{"formula": "gas-phase reaction Ta(vinyl)F4 → TaHF4 + C2H2", "xc": "PBE0-D3(BJ)", "magnitude of the imaginary frequency at the transition state [cm^-1]": 387, "transition-state C-H bond length (bond being broken) [Å]": 1.792, "transition-state Ta-C bond length (bond being broken) [Å]": 2.444, "Ta-H distance of the forming bond at the TS [Å]": 1.786}
{"formula": "gas-phase reaction Ga(NEtMe)3 + H2S → Ga(NEtMe)2(SH) + HNEtMe", "xc": "PBE0-D3(BJ)", "magnitude of the imaginary frequency at the transition state [cm^-1]": 285, "transition-state S-H bond length (bond being broken) [Å]": 1.463, "transition-state Ga-N bond length (bond being broken) [Å]": 1.909, "N-H distance of the forming bond at the TS [Å]": 1.619, "Ga-S distance of the forming bond at the TS [Å]": 2.796}
{"formula": "gas-phase reaction Ti(NiPr2)4 → TiH(NiPr2)3 + iPrN=CMe2", "xc": "PBE0-D3(BJ)", "magnitude of the imaginary frequency at the transition state [cm^-1]": 219, "transition-state C-H bond length (bond being broken) [Å]": 1.835, "transition-state Ti-N bond length (bond being broken) [Å]": 2.668, "Ti-H distance of the forming bond at the TS [Å]": 1.773}
{"formula": "gas-phase reaction P(vinyl)3 → PH(vinyl)2 + C2H2", "xc": "PBE0-D3(BJ)", "magnitude of the imaginary frequency at the transition state [cm^-1]": 941, "transition-state C-H bond length (bond being broken) [Å]": 1.854, "transition-state P-C bond length (bond being broken) [Å]": 1.748, "P-H distance of the forming bond at the TS [Å]": 1.499}
{"formula": "gas-phase reaction WF6 + NH3 → WF5(NH2) + HF", "xc": "PBE0-D3(BJ)", "magnitude of the imaginary frequency at the transition state [cm^-1]": 165, "transition-state N-H bond length (bond being broken) [Å]": 1.538, "transition-state W-F bond length (bond being broken) [Å]": 2.483, "F-H distance of the forming bond at the TS [Å]": 0.993, "W-N distance of the forming bond at the TS [Å]": 2.043}
{"formula": "gas-phase reaction AlI3 + H2S → AlI2(SH) + HI", "xc": "PBE0-D3(BJ)", "magnitude of the imaginary frequency at the transition state [cm^-1]": 150, "transition-state S-H bond length (bond being broken) [Å]": 2.254, "transition-state Al-I bond length (bond being broken) [Å]": 2.954, "I-H distance of the forming bond at the TS [Å]": 1.666, "Al-S distance of the forming bond at the TS [Å]": 2.227}
{"formula": "the gas-phase reaction Ti(CH3)2Cp2 → TiCp2 + C2H6", "xc": "PBE0-D3(BJ)", "absolute value of the TS imaginary frequency [cm^-1]": 604, "shortest Ti-C distance in the transition state (breaking bond) [Å]": 2.016, "longest Ti-C distance in the transition state (breaking bond) [Å]": 2.466, "TS distance of the nascent C–C bond [Å]": 1.992}
{"formula": "gas-phase reaction GaH2(NEt2) → GaH2(NHEt) + C2H4", "xc": "ωB97M-V", "magnitude of the imaginary frequency at the transition state [cm^-1]": 853, "transition-state C-H bond length (bond being broken) [Å]": 1.753, "transition-state N-C bond length (bond being broken) [Å]": 1.562, "N-H distance of the forming bond at the TS [Å]": 1.130}